Simulation summary

formula & symmetry & case & functional & remark & result \\
\hline
bare GaAs(110) & - & band of the symmetric C-H stretch of CH3 bonded to Si (3 modes per cell) at the reacting site after the step SiMe3(NMe2) → SiMe3* + NMe2*, 1.4 nm² cell & DFT (PBEsol) & the product may have lower forms & mean length of the stretching bonds 1.105 Å \\
m-HfO$_2$ & - & tin-tungsten pair (Sn$_\text{Hf}$–W$_\text{Hf}$), charge +1, spin 1/2, about C1 symmetry, nucleus: Hf with 7 O at 2.04 to 2.29 Å, 3.42 Å from the atom with the most spin & PBEsol on HSE06 geometries & - & net spin on the atom (in its Voronoi cell) 0.009 electrons \\
reaction RhCp(CO)2* → Rh(CO)2* + (Cp)* on Rh(111) precovered with 7.6 CO per nm² & - & 1.57 nm² cell & rev-vdW-DF2 & this method missed its lab check on clean surfaces' barriers; DFT didn't follow the whole path & activation barrier from the adsorbed reactant 1.47 eV; energy of the transition state relative to the gas-phase reactant -1.33 eV \\
diamond (111) face with all other surface sites capped by H atoms & - & reaction H(g) + SiH2Cl* → SiH2* + HCl(g) (abstraction by a radical) at a surface C atom, a neighbouring C bears H, 0.88 nm² cell & r2SCAN+rVV10 & - & H-Cl distance at the transition state (a bond that the reaction forms) 1.58 Å; Si-Cl distance at the transition state (a bond that the reaction breaks) 2.33 Å; lower bound on the transition state's imaginary frequency 462 cm-1 \\
vacant O site near the boundary between Al$_2$SiO$_5$ and GaN(0001) & - & 1.1 Å into the amorphous Al2SiO5 from interface 2, the N face, (000-1), of GaN against Al2SiO5, total charge 0, reaction: among the atoms of the O vacancy + H2, a step that breaks Al-Si and H-H and forms Al-H, Al-H, Al-H, O-Si and Si-H & hybrid DFT (HSE06) & one path at one site in one model; not checked against measurements & reaction energy (final less initial state) -0.21 eV \\
H_O (one H on an O site) in amorphous In-W-Zn oxide with In:W:Zn = 3:1:2 & - & - & DD-PBE0 & a learned potential made the glass; not checked against measurements & standard deviation over sites of the lowest single-hop barrier (charge +1, from H on metal to a hydroxyl) 0.22 eV; standard deviation over sites of the lowest single-hop barrier (charge +1, H moves among the metals) 0.39 eV \\
wurtzite AlN & P63mc & B on Al's site next to S on N's site, charge 0, spin 1/2, about Cs symmetry, nucleus: N with 1 B at 1.60 Å and 3 Al at 1.90 to 1.93 Å, 1.6 Å from the atom with the most spin, mean of 2 alike & DD-PBE0 on HSE06 geometries & this charge is never the stable one & isotropic ¹⁴N hyperfine coupling a 15.5 MHz; axial ¹⁴N hyperfine coupling b (A∥ = a + 2b) 1.64 MHz; quadrupole coupling eQVzz/h of ¹⁴N 1.58 MHz; net spin on the atom (in its Voronoi cell) 0.042 electrons \\
hydroxylated (111) surface of bixbyite-type In$_2$O$_3$ with a bridging OH coverage of 3.4 nm⁻² & - & C atom (in C4H10Ga; bonded to 2 H, C and Ga; C-C 1.53 Å, C-Ga 1.97 Å) of the adsorbed product of the step O-H* + GaEt3 → O-GaEt2* + C2H6, coverage 0.56 per nm² & HSE06 ΔSCF on r2SCAN+rVV10 geometries & its lab check passed, but had no case like this; the product may have lower forms & core-level C 1s binding energy (from the vacuum level of the adsorbate-free surface, calibrated to one measured line) 287.78 eV \\